BaFe4O7Tm (space group C2, monoclinic) / r²SCAN+U / theoretical density: 6.05 g/cc / decomposition energy (negative if stable): 38 meV atom⁻¹
AlNb2V4Zn (space group R-3m, rhombohedral) / r2SCAN meta-GGA / theoretical density: 6.51 g/cc / cohesion energy: 4.75 eV per atom / D(E_F): 1.19 per eV per atom